amorphous In-Zn mixed oxide with a molar In-to-Zn ratio of 2:1, In atom (bonded to 5 O at 2.09 to 2.24 Å), quenched sample no. 6, free of defects by r2SCAN meta-GGA (remark: such values missed their lab check, which had only other elements; a learned potential made the glass) => C_Q(¹¹⁵In) 159 MHz, η (EFG) 0.56